DFT results

ordered Eu5Mg0.5Cd0.5 (I4/mmm) | r2SCAN | elastic stiffness coefficient c13: 11.51 GPa | elastic stiffness coefficient c33: 19.88 GPa | elastic stiffness coefficient c44: 16.75 GPa | largest on-site spin moment: 7.660 μ_B | ν_VRH: 0.210 | v_L (polycrystal): 2.259 km s⁻¹
ordered LiBa0.5Sr0.5As (P-3m1) | PBEsol | elastic stiffness coefficient c13: 24.80 GPa | elastic stiffness coefficient c33: 58.22 GPa | elastic stiffness coefficient c44: 34.37 GPa | ν_VRH: 0.193 | v_L (polycrystal): 4.361 km s⁻¹ | polycrystalline shear wave velocity: 2.691 km s⁻¹
Sr2AsCl (R-3m) | PBEsol | elastic stiffness coefficient c13: 19.44 GPa | elastic stiffness coefficient c33: 39.31 GPa | elastic stiffness coefficient c44: 19.02 GPa | ν_VRH: 0.247 | v_L (polycrystal): 3.787 km s⁻¹ | polycrystalline shear wave velocity: 2.194 km s⁻¹
Ba3Se2Te (P-3m1) | LDA | elastic stiffness coefficient c13: 31.59 GPa | elastic stiffness coefficient c33: 59.54 GPa | elastic stiffness coefficient c44: 33.35 GPa | ν_VRH: 0.269 | v_L (polycrystal): 3.635 km s⁻¹ | polycrystalline shear wave velocity: 2.044 km s⁻¹
CaCuZn2 (R3m) | PBEsol | elastic stiffness coefficient c13: 20.15 GPa | elastic stiffness coefficient c33: 70.76 GPa | elastic stiffness coefficient c44: 15.36 GPa | direction-averaged Drude plasma frequency: 6.587 eV | intraband plasma energy for polarisation parallel to the basal plane: 7.396 eV | intraband plasma frequency ω_p (E ∥ c): 4.558 eV
InSnSb (P3m1) | r2SCAN | elastic stiffness coefficient c13: 28.07 GPa | elastic stiffness coefficient c33: 56.58 GPa | elastic stiffness coefficient c44: 28.45 GPa | ν_VRH: 0.240 | v_L (polycrystal): 3.227 km s⁻¹ | polycrystalline shear wave velocity: 1.887 km s⁻¹
Cs3AuCl2 (I4/mmm) | PBEsol | elastic stiffness coefficient c13: 4.00 GPa | elastic stiffness coefficient c33: 30.81 GPa | elastic stiffness coefficient c44: 3.32 GPa | ν_VRH: 0.301 | v_L (polycrystal): 2.180 km s⁻¹ | polycrystalline shear wave velocity: 1.163 km s⁻¹
MgMnNi2C (P4/mmm) | PBEsol (remark: not the ground state) | elastic stiffness coefficient c13: 82.86 GPa | elastic stiffness coefficient c33: 440.0 GPa | elastic stiffness coefficient c44: 81.86 GPa | largest on-site spin moment: 1.473 μ_B | ν_VRH: 0.283 | v_L (polycrystal): 7.007 km s⁻¹